Simulation summary

compound & case & theory & remark & result \\
\hline
H interstitial near the o-Hf$_{0.5}$Zr$_{0.5}$O$_2$(100)/a-SiO$_2$ interface & 1.8 Å into the amorphous SiO2 from interface 1, bonded to 1 O at charge +1, bonded to 1 Si at charge -1, Fermi level at the VBM of orthorhombic Hf0.5Zr0.5O2, against H2 molecules & r²SCAN & one site in one model; its depth differs with its charge; not checked against measurements & E$_{form}$(q = +1) -2.98 eV; E$_{form}$(q = -1) 3.46 eV \\
BH$_2$ adsorbed on B-precovered Mo(321) with 16.2 B atoms per nm² & in-plane cell area 1.11 nm² & RPBE//rev-vdW-DF2 & the same calculation in rev-vdW-DF2 missed its lab check on clean surfaces; the search may have missed a lower arrangement of the layer & formation energy ΔE$_f$ with respect to gaseous BH$_3$ and H$_2$ -1.72 eV; coverage-induced change in adsorption energy from the clean surface (positive if weaker) 0.58 eV \\
O_i point defect near the interface of a-SiO$_2$ on a-InGaZnO$_4$ & on the a-InGaZnO$_4$ side, 3.7 Å from interface 1, bonds: 1 O at charge +2, 2 Ga and 1 In at charge -2, Fermi level at the valence band maximum of a-InGaZnO$_4$, chemical potential from O$_2$ molecules & HSE & one site in one model; its depth differs with its charge; not checked against measurements & E$_{form}$(q = -1) 3.52 eV \\
interstitial oxygen in amorphous indium gallium zinc oxide (In:Ga:Zn = 4:1:1) & at a site where it rests at charge 0 as a peroxide ion, with O bonded to In at 2.32 Å, In at 2.35 Å, Zn at 2.49 Å, and O bonded to In at 2.24 Å, In at 2.27 Å, In at 2.62 Å, Fermi level at the conduction band minimum, against ½O2 & HSE06 (relaxed in HSE06) & a learned potential made the glass; not checked against measurements, and a related check on crystals missed; one site in one model; includes a lasting rearrangement of the glass & E$_{form}$, charge state -2 -0.86 eV \\
C_i near the Al$_2$O$_3$/4H-SiC(0001) interface & 3.1 Å into the amorphous Al2O3 from interface 1, the Si face, (0001), of 4H-SiC against Al2O3, bonded to 1 Al + 2 O at charge +2, bonded to 4 Al at charge -4, Fermi level at the VBM of 4H-SiC, against graphite & HSE & one site in one model; includes a wider rearrangement of the stack; the defect moves or rebonds away from this site; its depth differs with its charge; not checked against measurements & E$_{form}$(q = -3) 9.19 eV \\
C_Si defect near the polar-face SiO$_2$/4H-SiC interface & 1.7 Å into the amorphous SiO2 from interface 1, the Si face, (0001), of 4H-SiC against SiO2, at a site bonded to 4 O, Fermi level at the VBM of 4H-SiC, against graphite and Si & HISS & one site in one model; not checked against measurements & E$_{form}$(q = 0) 6.12 eV \\
W replacing Hf near the interface of amorphous HfO$_2$ on a single WS$_2$ layer & 2.2 Å into the amorphous HfO2 from interface 1, at a site bonded to 7 O, Fermi level at the VBM of monolayer WS2, against bcc W and hcp Hf & HSE06+D3(BJ) & one site in one model; the defect moves or rebonds away from this site; a hybrid's energy for a metal is a doubtful reference; not checked against measurements & E$_{form}$(q = 0) 6.40 eV; E$_{form}$(q = -1) 8.36 eV; E$_{form}$(q = -2) 11.22 eV \\
substitutional nitrogen (N_O) near the interface in an amorphous Al$_2$O$_3$-on-InGaZn$_4$O$_7$ stack, both layers amorphous & 0.3 Å into the amorphous Al2O3 from interface 1, at a site bonded to 1 Al + 1 Ga + 2 Zn, Fermi level at the VBM of amorphous InGaZn4O7, against N2 molecules and O2 molecules & HISS & one site in one model; includes a wider rearrangement of the stack; not checked against measurements & E$_{form}$(q = 0) 4.91 eV \\
cyclo[C(CH3)CH2CH2CHCH] adsorbed on Al-terminated D023-ZrAl3(110) & - & rev-vdW-DF2 & this method missed its lab check & formation energy ΔE$_f$ with respect to gaseous CH$_4$ and H$_2$ 4.72 eV \\
Zn on Al's site near the interface of amorphous Al2O3 on amorphous In3GaZn2O8 & 2.3 Å into the amorphous Al2O3 from interface 2, at a site bonded to 4 O, Fermi level at the VBM of amorphous In3GaZn2O8, against hcp Zn and fcc Al & HISS & one site in one model; a hybrid's energy for a metal is a doubtful reference; not checked against measurements & E$_{form}$(q = 0) 6.25 eV; E$_{form}$(q = -1) 7.40 eV \\
O_i point defect near the interface of a-Al$_2$O$_3$ on a-SiO$_2$ & d = 2.7 Å from interface 1 (a-Al$_2$O$_3$ side), Al_1Si_1 neighbour shell at q = 0, Al_3 at q = -2, E$_F$ = E$_V$ of a-Al$_2$O$_3$, O$_2$ molecule reservoir & HSE & one site in one model; the defect moves or rebonds away from this site; not checked against measurements & E$_{form}$(q = 0) 1.36 eV \\
Ir(CF$_3$C(O)CC(CF$_3$)O)(CO)$_2$ on Ir(100) & - & r2SCAN+rVV10//rev-vdW-DF2 & the same calculation in rev-vdW-DF2 missed its lab check & ΔE$_f$ (vs. Ir(s), CH$_4$(g), H$_2$O(g), HF(g), H$_2$(g)) 11.52 eV \\
V_O defect in the vicinity of the interface between Al$_2$O$_3$ and the In-terminated (001) surface of InP & 0.7 Å into the amorphous Al2O3 from interface 2, the lower cation-terminated (001) face of InP against Al2O3, at a site bonded to 2 Al + 1 In, Fermi level at the VBM of InP, against O2 molecules & r²SCAN & one site in one model; not checked against measurements & E$_{form}$(q = +1) 5.24 eV; E$_{form}$(q = 0) 5.05 eV \\
O interstitial near the o-HfO$_2$(100)/a-SiO$_2$ interface & 0.1 Å into the orthorhombic HfO2 from interface 1, bonded to 4 Hf at charge +1, bonded to 3 Hf at charge -2, Fermi level at the VBM of orthorhombic HfO2, against O2 molecules & HISS & one site in one model; the defect moves or rebonds away from this site; not checked against measurements & E$_{form}$(q = +1) -1.17 eV; E$_{form}$(q = 0) 1.09 eV \\
interstitial hydrogen near the interface of amorphous SiO$_2$ on (010) β-Ga$_2$O$_3$ & 1.6 Å into the amorphous SiO2 from interface 2, bonded to 1 O at charge +1, bonded to 1 Ga at charge -1, Fermi level at the VBM of β-Ga2O3, against H2 molecules & HSE & one site in one model; the H stays a proton, with its electrons on the stack's own atoms; not checked against measurements & E$_{form}$(q = 0) 0.54 eV \\
O vacancy near the interface of Hf$_{0.5}$Zr$_{0.5}$O$_2$ on SiO$_2$ on Si(001) & 2.1 Å into the amorphous SiO2 from interface 2, the first interface of SiO2 with Hf0.5Zr0.5O2, at a site bonded to 2 Si, Fermi level at the VBM of Si, against O2 molecules & r²SCAN & one site in one model; includes a wider rearrangement of the stack; not checked against measurements & E$_{form}$(q = +2) 6.25 eV \\
an As vacancy near the interface of pseudomorphic In0.5Al0.5As on In0.5Ga0.5As(001) & 9.5 Å into the In0.5Ga0.5As from interface 2, at a site bonded to 2 Ga + 2 In, Fermi level at the VBM of In0.5Ga0.5As, against grey As & HISS & one site in one model; not checked against measurements & E$_{form}$(q = +3) 2.53 eV; E$_{form}$(q = +2) 2.70 eV; E$_{form}$(q = +1) 2.30 eV; E$_{form}$(q = 0) 3.29 eV; E$_{form}$(q = -2) 5.66 eV \\
V_O+H complex in a-InGeO with In:Ge = 5:1 & site average, E$_F$ at the conduction-band edge, referenced to ½O$_2$ and ½H$_2$ & HISS & a learned potential made the glass; not checked against measurements & E$_{form}$, charge state +1 3.38 eV \\
CH$_3$C(CH$_3$)NCHCHN on Al-terminated NiAl(100) & - & rev-vdW-DF2 & this method missed its lab check & energy of formation from CH$_4$(g), NH$_3$(g) and H$_2$(g) 3.08 eV \\
Al(CH3)2 adsorbed on Al-terminated RuAl(100) precovered with 1.9 PF3 per nm² & 1.07 nm² cell & rev-vdW-DF2 & this method missed its lab check on clean surfaces & formation energy (reference species: Al(s), CH$_4$(g), H$_2$(g)) 0.37 eV; coverage-induced change in adsorption energy from the clean surface (positive if weaker) -0.48 eV \\
CH$_3$O adsorbed on O-precovered Rh(111) with 11.9 O atoms per nm² & in-plane cell area 1.01 nm² & RPBE//rev-vdW-DF2 & the same calculation in rev-vdW-DF2 missed its lab check on clean surfaces & energy of formation from CH$_4$(g), H$_2$O(g) and H$_2$(g) 2.51 eV; coverage-induced change in adsorption energy from the clean surface (positive if weaker) 0.83 eV \\
Sc(Me-amd)Cp adsorbed on Sc/Si-terminated ScSi(010) (axes c < a < b) & Me-amd: N,N'-dimethylacetamidinate & r2SCAN+rVV10//rev-vdW-DF2 & the same calculation in rev-vdW-DF2 missed its lab check & formation energy relative to Sc(s), CH$_4$(g), NH$_3$(g) and H$_2$(g) 6.27 eV \\
adsorbed H atom on the mixed Ni–Si termination of NiSi(111) in the presence of preadsorbed I (6.0 atoms nm⁻²) & in-plane cell area 1.16 nm² & r2SCAN+rVV10//rev-vdW-DF2 & the same calculation in rev-vdW-DF2 missed its lab check on clean surfaces & formation energy with H$_2$(g) as the reference state -0.27 eV; coverage-induced change in adsorption energy from the clean surface (positive if weaker) 0.47 eV \\
O_i point defect near the interface of a-Al$_2$O$_3$ on a-InGaZnO$_4$ & host a-Al$_2$O$_3$, depth from interface 2: 0.9 Å, bonded neighbors: 2 O at q = +2, 3 Al at q = -2, Fermi level: VBM of a-InGaZnO$_4$, reservoir: O$_2$ molecules & HISS & one site in one model; its depth differs with its charge; not checked against measurements & E$_{form}$(q = +2) -1.41 eV; E$_{form}$(q = +1) -0.88 eV \\
H_i defect in amorphous In-Y oxide, cation ratio In:Y = 5:1 & mean over sites, E$_F$ = E$_{CBM}$, vs. ½H$_2$ & HISS & a learned potential made the glass; not checked against measurements; some of its traps are shallow in r2SCAN, and may ionise in a larger cell & E$_{form}$, charge state -1 0.47 eV \\
Al(CH$_3$)$_3$Cl adsorbed on Al/Cu-terminated θ-CuAl$_2$(101) & - & optB88-vdW//rev-vdW-DF2 & the same calculation in rev-vdW-DF2 missed its lab check & formation energy relative to Al(s), CH$_4$(g), HCl(g) and H$_2$(g) -0.45 eV \\
O-vacancy defect in a-Ga-Sn-Zn-O of metal composition Ga:Sn:Zn = 1:2:4 (atomic) & mean over sites, E$_F$ = E$_{CBM}$, vs. ½O$_2$ & HSE & a learned potential made the glass; not checked against measurements & E$_{form}$, charge state +2 3.33 eV \\
V_O+H complex in a-GaSnO with Ga:Sn = 1:1 & site average, E$_F$ at the conduction-band edge, referenced to ½O$_2$ and ½H$_2$ & HSE & a learned potential made the glass; not checked against measurements; some of its traps are shallow in r2SCAN, and may ionise in a larger cell; at some sites another trap is over 1 eV lower & E$_{form}$, charge state -1 4.34 eV \\
cyclo[CH$_2$CHCHCHCHCH] adsorbate on the Si/Ti-terminated (131) surface of C54-phase TiSi$_2$ (axis setting a < b < c) & - & optB88-vdW//rev-vdW-DF2 & the same calculation in rev-vdW-DF2 missed its lab check & formation energy ΔE$_f$ with respect to gaseous CH$_4$ and H$_2$ 5.07 eV \\
O vacancy near the interface of HfO$_2$ on SiO$_2$ on Si(001) & 0.8 Å into the amorphous SiO2 from interface 3, the second interface of SiO2 with HfO2, at a site bonded to 2 Hf + 1 Si, Fermi level at the VBM of Si, against O2 molecules & HSE & one site in one model; the defect moves or rebonds away from this site; not converged with the cell's size; not checked against measurements & E$_{form}$(q = 0) 5.20 eV \\
RhCl(CO) adsorbed on Si-terminated MnP-type RhSi(011) (axes b < a < c) precovered with 3.8 Cl per nm² & 1.58 nm² cell & r2SCAN+rVV10//rev-vdW-DF2 & the same calculation in rev-vdW-DF2 missed its lab check on clean surfaces & ΔE$_f$ (vs. Rh(s), CH$_4$(g), H$_2$O(g), HCl(g), H$_2$(g)) 0.41 eV \\
H interstitial defect near the Al$_2$SiO$_5$–GaN(0001) interface & 1.8 Å into a-Al$_2$SiO$_5$, interface 1 = Ga-face (0001) GaN in contact with Al$_2$SiO$_5$, 1 O bonding in the +1 charge state, 1 Si bonding in the -1 charge state, Fermi energy at the GaN VBM, H$_2$ molecules as reference & r²SCAN & one site in one model; its depth differs with its charge; not checked against measurements & E$_{form}$(q = +1) -1.99 eV \\